Simulation summary

We ran rVV10 on a sheet of ordered Zr0.5Ti0.5I2 (space group No. 8) (1-layer slab) and found that its electron effective mass is 0.81 m_e.

When the BiGaTeO6(11-20) surface (space group No. 149) (slab thickness = 10.4 Å) is calculated with PBEsol, the surface energy is 1.1 J/m2.

We ran r2SCAN on La3YNi14 intermetallic (space group No. 160) and found that its volume is 14 Å³/atom.

When V3C (vanadium carbide) (space group No. 62) is calculated with PBEsol, the bulk modulus is 250 GPa.